[transition-state theory with Eckart tunneling on PBE0-D3(BJ)//ωB97X-D3(BJ)] the gas-phase protolysis Rh(acac)(cod) + HCOOH → Rh(HCOO)(cod) + Hacac, Hacac: acetylacetone (enol), acac: acetylacetonate, cod: 1,5-cyclooctadiene (remark: the same calculation in ωB97M-V missed its lab check on rates; overstated, as the saddle lies below the reactants): common logarithm of the high-pressure limiting rate coefficient in cm³ molecule⁻¹ s⁻¹ at 100 °C = -14.0, common logarithm of the high-pressure limiting rate coefficient in cm³ molecule⁻¹ s⁻¹ at 200 °C = -13.7, common logarithm of the high-pressure limiting rate coefficient in cm³ molecule⁻¹ s⁻¹ at 300 °C = -13.9, common logarithm of the high-pressure limiting rate coefficient in cm³ molecule⁻¹ s⁻¹ at 400 °C = -14.0
[r2SCAN+rVV10//rev-vdW-DF2] decomposition of adsorbed SiHN(C(CH3)(NCH3))(CH3) to adsorbed N,N'-dimethylacetamidinate and adsorbed SiH over the Ni/Si-terminated (111) surface of NiSi, Me-amd: N,N'-dimethylacetamidinate (remark: the same calculation in rev-vdW-DF2 missed its lab check; the surface itself rearranges; the saddle has no imaginary mode on a rigid slab): activation barrier relative to the adsorbed reactant = 0.23 eV
[rev-vdW-DF2] GeH4 adsorbed on bare Pt(111), coverage 0.94 per nm², reacted: split into GeH (on Pt) and 3 × H (on Pt), 3 Ge-H bonds opened (remark: the same calculation in r2SCAN+rVV10 missed its lab check): ΔE_ads, reactive, from the gas phase (exothermic < 0) = -3.27 eV
[transition-state theory on HSE06-D3(BJ)//r2SCAN+rVV10] non-crystalline HfO2 with 6.7 surface OH groups per square nanometer, reaction O-H* + MoO2Br2 → O-MoO2Br* + HBr, 1.19 nm² cell, gas at 10 Pa (remark: r2SCAN+rVV10 missed its lab check on sticking probabilities; one patch of a glass that a learned potential made; with estimated vibrations): activation energy for reaction out of the adsorbed state from the Arrhenius equation at 250 °C = 0.74 eV, log10 of the rate constant from the adsorbed state in s⁻¹ at 250 °C = 5.9, log10 of the reverse rate constant in s⁻¹ at 250 °C = 9.3, log10 of the probability of reaction per gas-surface collision at 250 °C = 0.0
[rev-vdW-DF2] saddle-point configuration for an inward O hop at the (Al,Rh)-terminated RhAl(110) surface, the most weakly bound atom of an adsorbed layer of 5.3 O atoms/nm² (4 per cell), with the others left on the surface, between its most stable site on the surface and that up to 2.15 Å deep: vibrational wavenumber of O in the frozen host (lower of two modes normal to the path) = 367 cm^-1, vibrational wavenumber of O in the frozen host (upper of two modes normal to the path) = 497 cm^-1
[HSE06 (relaxed in HSE06)] F on O's site in amorphous In-Ga oxide (In:Ga = 3:1), Fermi level at the conduction band minimum, against ½F2 and ½O2 (remark: a learned potential made the glass; not checked against measurements; some sites trap no further electrons): site-to-site standard deviation of the formation energy in charge state +1 = 0.40 eV
[r2SCAN on PBEsol geometries] Mo [Im-3m], magnesium on the molybdenum site at a pure edge dislocation with Burgers vector along ⟨100⟩, Burgers vector ⟨100⟩, line along ⟨011⟩, glide plane (011), one defect per 8.9 Å of line (remark: this method missed its lab check in other metals): dislocation binding energy E_b (E_b > 0 means attraction) = 0.92 eV
[harmonic transition-state theory on rev-vdW-DF2] SiCl3N(CH3)2* → SiCl2N(CH3)2* + Cl* on the Si-terminated Mo3Si(110) surface (remark: this method missed its lab check on barriers; an adsorbed state has a lower form, perhaps behind a barrier): log10 of the forward rate constant in s⁻¹ at 200 °C = 6.8, log10 of the forward rate constant in s⁻¹ at 300 °C = 7.6, log10 of the forward rate constant in s⁻¹ at 400 °C = 8.1
[r2SCAN+rVV10//rev-vdW-DF2] the reaction SiF2I2* → SiF2I* + I* on Si-terminated C54-TiSi2(111) (remark: the same calculation in rev-vdW-DF2 missed its lab check): activation barrier relative to the adsorbed reactant = 0.25 eV, transition-state level on the energy profile, with the gas-phase reactant as zero = -0.23 eV
[PW6B95-D3(BJ)//ωB97X-D3(BJ)] gas-phase ligand-exchange reaction MoO2Cl2 + Zn(C2H5)2 → MoO2(C2H5)Cl + Zn(C2H5)Cl (remark: not checked against measurements): enthalpy change of the reaction at 298 K = -54.5 kJ mol⁻¹
[scalar-relativistic LDA] single gas-phase pair of neutral Zn and Lu atoms, lowest electronic state found, relative to the separate atoms (remark: not checked against measurements): potential energy of interaction with the atoms 1.4 Å apart = 25.56 eV, potential energy of interaction with the atoms 1.5 Å apart = 16.93 eV, potential energy of interaction with the atoms 1.6 Å apart = 11.34 eV, potential energy of interaction with the atoms 1.8 Å apart = 5.156 eV, potential energy of interaction with the atoms 2 Å apart = 2.233 eV, potential energy of interaction with the atoms 2.2 Å apart = 0.563 eV
[transition-state theory on ωB97M-V//r2SCAN+rVV10] otherwise H-covered Ge/Si(001)-(2×1) with 1 ML Ge, reaction PHC(CH3)3* → PH2* + CH2C(CH3)2(g) (β-hydride elimination; the group's β H atom goes to the P atom that bore the alkyl) at the two atoms of one dimer (Ge-PHC(CH3)3 and Ge-H), 2.36 nm² cell (remark: not checked against measurements; a lower path may exist): lg(k/s⁻¹) at 400 °C = -9.0, lg(k/s⁻¹) at 600 °C = -3.6, lg(k/s⁻¹) at 800 °C = -0.2, lg(k/s⁻¹) at 1000 °C = 2.1
[TASK] O vacancy with 2 La in place of 2 Hf beside it near the interface of monoclinic HfO2(001) on amorphous SiO2, 0.7 Å into the monoclinic HfO2 from interface 1 (remark: one site in one model; one charge is only metastable; the same calculation in HSE06 missed its lab check): ε(+2/+1) − E_VBM (monoclinic HfO2) = -0.24 eV, ε(+2/0) − E_VBM (monoclinic HfO2) = -0.51 eV, ε(+1/0) − E_VBM (monoclinic HfO2) = -0.78 eV
[PBEsol (partly with r2SCAN force constants) + T-matrix and Boltzmann transport] ZnInGaO4 [R3m], Se on O's site, ordered model, (1 Ga + 3 Zn)-coordinated O site, neutral, averaged over directions (remark: the same calculation in r2SCAN missed its lab check; the real, disordered material conducts heat much less well): κ_lat(300 K) at a defect concentration of 1×10¹⁷ cm⁻³ = 23.2 W m⁻¹ K⁻¹, lattice thermal conductivity at 300 K for a defect concentration of 1 × 10¹⁸ cm⁻³ = 23.1 W m⁻¹ K⁻¹, lattice thermal conductivity at 300 K for a defect concentration of 1 × 10¹⁹ cm⁻³ = 22.1 W m⁻¹ K⁻¹, 300 K lattice thermal conductivity at a defect density of 1E20 cm-3 = 18.0 W m⁻¹ K⁻¹, k_L (300 K, defect conc. 1e21 cm⁻³) = 11.0 W m⁻¹ K⁻¹
[a collision-limit estimate on PBE0-D3(BJ)] gas-phase reaction [Y(SMe)3]2 → 2 Y(SMe)3 (remark: not checked against measurements): maximum possible log10 k∞ at 200 °C, k∞ in s⁻¹ = -13.8, maximum possible log10 k∞ at 300 °C, k∞ in s⁻¹ = -8.0, maximum possible log10 k∞ at 400 °C, k∞ in s⁻¹ = -3.9
[transition-state theory on optB88-vdW//r2SCAN+rVV10 (no better than guessing on published processes)] clean Ru(0001) vs. amorphous Ta2O5 with 4.7 OH/nm², initial uptake of bis(ethylcyclopentadienyl)ruthenium after the inhibitor aniline (100 Pa; a full layer wherever it stays), precursor at 10 Pa (remark: r2SCAN+rVV10 missed its lab check on sticking probabilities; first steps on ideal surfaces, not a film's selectivity; one patch of a glass that a learned potential made; the slab has a lower form; this approach missed its lab check on selectivity; uptake on Ru(0001) may be too high; uptake on Ta2O5 is rough): base-10 logarithm of the uptake rate on Ru(0001) relative to Ta2O5 at 250 °C = 33.4, base-10 logarithm of the uptake rate on Ru(0001) relative to Ta2O5 at 350 °C = 29.0
[rev-vdW-DF2] CH3C(CH3)NH* → CH3C(CH3)N* + H* on the Si-terminated TaSi2(10-12) surface (remark: the surface itself rearranges): length of the breaking N-H bond in the transition state = 1.46 Å, imaginary frequency of the transition state (magnitude, rigid slab) = 1307 cm^-1, transition-state net Bader charge of the adsorbate = -1.30 e, zero-point energy contribution to the forward activation barrier = -0.21 eV
[r2SCAN+rVV10] Ru(0001) with a quarter monolayer of atomic oxygen adsorbed at hcp hollows in a (2×2) arrangement, B atom (bonded to 4 H and B) of intact adsorbed B2H6, coverage 0.99 per nm² (remark: at best metastable, as a reacted form is lower): shortest B–H bond length = 1.19 Å, longest B–H bond length = 1.33 Å, interatomic distance between bonded B atoms = 1.74 Å, z − z(top heavy atom of the adsorbate-free surface) = 2.5 Å
[RPA@PBEsol//r2SCAN+rVV10] TiCl4 adsorbed on graphite(0001), coverage 0.77 per nm², intact (remark: not checked against measurements): E_ads (negative for stable adsorption) = -0.46 eV
[BEEF-vdW on rev-vdW-DF2 geometries] bare W(110) substrate, ordered monolayer of the thiol C11H24OS (R-SH → RS* + ½ H2, R = 11-hydroxyundecyl), 4.72 molecules per nm², 1 per cell (remark: not checked against measurements): energy change per molecule on reaction of the gas with the uncoated surface (negative if energy is released) = -2.85 eV, Φ_bare = 5.07 eV
[DFT (r2SCAN)] a-In-Ga-Zn-O (In:Ga:Zn = 1:2:1) containing an H_i defect, charge +1, as a hydroxyl whose O is bonded to Ga at 1.93 Å, Ga at 1.93 Å, with the next O 2.2 Å from H (remark: a learned potential made the glass; this method's wavenumbers just missed their lab check): O-H stretching frequency in the harmonic approximation = 3656 cm^-1, d(O–H) = 0.970 Å, net Bader charge of H = 0.61 e
[ωB97M-V//ωB97X-D3(BJ)] gaseous Rh(Me-amd)(cod), name: (1,5-cyclooctadiene)(N,N'-dimethylacetamidinato)rhodium: energy change of the cation on relaxation from the neutral geometry = -0.43 eV
[rev-vdW-DF2] P(ads) on the Rh (110) facet, 1.6 P atoms/nm², most stable site: vibrational wavenumber of P in the frozen host (lowest of its three modes) = 119 cm^-1, median of the three phosphorus vibration frequencies in the rigid-lattice approximation = 193 cm^-1, P local vibrational mode (LVM) frequency, highest of three, host frozen = 311 cm^-1
[DFT (PBEsol)] Al on N's site in a stack of orthorhombic Hf0.5Zr0.5O2 between TiN(111) electrodes with 5.6 more O per nm², in the electrode's outer plane at interface 1, at a site bonded to 6 Ti, 6.3×10¹³ per cm² (remark: one site in one model; the defect moves or rebonds away from this site): Bader partial charge of Al = 1.62 e